{"compound": "isolated slab with 6 metal-atom layers built from bulk P42/nmc HfO2 in the (110) orientation", "system": "each surface loses 1 O per 26 Å² cell and gains 2 F per O lost, hkl referred to a 3.6 × 3.6 × 5.2 Å cell", "method": "one-shot HSE06 on r2SCAN+rVV10 orbitals and geometries", "remark": "not checked against measurements; it may have no barrier to the lower form; only metastable; the k-mesh can miss a band edge", "ionisation energy (face with the higher vacuum level) [eV]": 9.07, "ionisation energy (face with the lower vacuum level) [eV]": 8.94, "electron affinity (face with the higher vacuum level) [eV]": 3.16, "electron affinity (face with the lower vacuum level) [eV]": 3.03, "calculated band gap (counting any surface states) [eV]": 5.9}
{"compound": "vacuum-separated ZrO2 (-111) slab containing 5 cation layers and constructed from the monoclinic structure (space group P21/c)", "system": "adsorbate-free (1 × 2) surface unit cell", "method": "r2SCAN+rVV10", "remark": "the same calculation in HSE06 missed its lab check; the k-mesh can miss a band edge", "ionisation energy (from the bulk band edge, mean of both faces) [eV]": 7.16}
{"compound": "freestanding Hf0.5Zr0.5O2 membrane with (010) faces and 6 cation layers, derived from the polar oIII polymorph (Pca2_1)", "system": "polar along c, Hf and Zr ordered in alternate layers, after adsorption of 2 HF on each face of the 27 Å² cell", "method": "HSE06 on r2SCAN+rVV10 geometries", "remark": "this method missed its lab check; sensitive to the arrangement of H; the k-mesh can miss a band edge", "ionisation energy (from the bulk band edge, mean of both faces) [eV]": 8.78}
{"compound": "a free-standing (110) film of 3 cation layers cut from zinc blende (F-43m) GaN", "system": "indexed on a 4.5 × 4.5 × 4.5 Å cell, bare", "method": "HSE06 on r2SCAN+rVV10 geometries", "remark": "not checked against measurements; the k-mesh can miss a band edge", "ionisation energy (mean of both faces) [eV]": 6.21, "electron affinity (mean of both faces) [eV]": 3.83, "calculated band gap (counting any surface states) [eV]": 2.4}
{"compound": "a free-standing (001) film of 6 cation layers cut from brookite (Pbca) TiO2", "system": "indexed on a 9.2 × 5.4 × 5.1 Å cell, with 1 NH3 taken up on each face per 50 Å² cell", "method": "r2SCAN+rVV10", "remark": "the same calculation in HSE06 missed its lab check; sensitive to the arrangement of H; the k-mesh can miss a band edge", "ionisation energy (from the bulk band edge, mean of both faces) [eV]": 6.39}